Q: What does RPBE ΔSCF on r2SCAN+rVV10 geometries give for a surface Ta atom (bonded to 5 N, and to C of the adsorbate; 0.5 Å below the adsorbate-free surface's top heavy atom; one of 2 alike) beside intact adsorbed pyrrole on bare cubic TaN(100), distorted (coverage 0.65 per nm²) (remark: its lab check passed, but had no case like this; the thin slab distorts; the surface is metastable, as it has a lower form; the slab is probably too thin, so it may be 0.4 eV off)?
A: The Ta 4f7/2 binding energy shift relative to the substrate peak is -0.33 eV.